r2SCAN+SOC gives the (110) surface of Pd2B (space group Pnnm) (3.5 Å film) a DOS near E_F (about ±0.2 eV) of 0.452 states/eV per atom. DFT (PBEsol) predicts that Ge substituting for Sb in La3Co3Sb (space group P63/m) (1 in 4) has a ΔE_sub of 1.01 eV. DFT (r2SCAN) gives the (0001) surface of Mg2CuAl (space group P63/mmc) (12.6 Å film) a DOS near E_F (about ±0.2 eV) of 0.320 states/eV per atom. vdW-DF2 gives Au₂AlGaS₄ (space group I222, no. 23) a bulk elastic modulus of 24 GPa. PET-OMat-S (machine-learned potential) predicts that a neutral missing Zn atom (v_{Zn}) (site 3 of 5) in Mg₃Zn₅S₈ (space group P3m1, no. 156) (48-atom cell, chemical potentials of the pure elements) has a formation enthalpy of 3.89 eV. DFT (PBEsol) gives vanadium incorporated on the Ni sublattice in rhombohedral LaNiO₃ (25% V-doped) a DOS near E_F (about ±0.4 eV) of 0.289 states/eV per atom, an electron spin polarization in an energy window around E_F of -20.73 %, a total spin magnetic moment of the cell of 2.736 μB and a largest atomic spin magnetic moment of 1.154 μB. HISS predicts that a (111) slab of Sc₂CrH₆ (space group Fm-3m, no. 225) (7.5 Å thick film) has a calculated energy gap of 1.87 eV. hybrid DFT (HSE06) predicts that Cl incorporated on the S sublattice (Cl_{S}) in Y₂SiS (space group I4₁/amd, no. 141) (10% Cl-doped) has a DOS near E_F (about ±0.4 eV) of 0.129 states/eV per atom. TM predicts that a two-dimensional crystal of NbAsSe₅ has a DOS near E_F (about ±0.4 eV) of 0.345 states/eV per atom. HSE03 gives Mn2Co4ZnIn (space group P4/mmm) a calculated energy gap of 0.00 eV. DFT (r2SCAN) predicts that a neutral missing Co atom (v_{Co}) (next to 10 Co and 2 Cu) in Co₈Cu (space group I4/mmm, no. 139) (27-atom simulation cell) has a mean radial displacement of the defect's first coordination shell (positive outward) of -0.015 Å and a max. displacement of host atoms of 0.066 Å. HSE12s gives the (100) surface of Co2PtNi (space group I4/mmm) (3.6 Å film) (remark: doubtful: the cells may be in different spin or electronic states, so their differences needn't come from the stated change) a work function Φ of 4.33 eV. DFT (PBEsol) gives Cu₃Al₂GaTe₆ (space group P31m, no. 157) a polycrystalline P-wave velocity of 3.779 km s⁻¹, a v_t (polycrystal) of 1.839 km s⁻¹ and a Θ_D (elastic) of 205.1 K. SG4 gives Ge substituting for P (site 1 of 3) in Al2B6N5P3 (space group P3m1) (16.7% Ge) a calculated electronic gap between occupied and empty levels of 0.000 eV. PBEsol+U gives a (001) slab of vanadium monoxide (VO) (space group P4/nmm, no. 129) (8.9 Å thick film) (remark: doubtful) a work function Φ of 3.05 eV. hybrid DFT (HSE06) predicts that the (100) surface of YScGa (space group P4/nmm) (6.4 Å film) (remark: doubtful: it includes the strain energy of another functional's geometry) has a surface energy γ of 1.27 J/m².